{"compound": "tetragonal S₈SiSn₃", "space_group": "P-4", "method": "WC", "remark": "doubtful: it includes the strain energy of another functional's geometry", "ΔH_mix relative to SiS₂ (I-42d) and SnS₂ (I-42d) [meV/atom]": -6.556}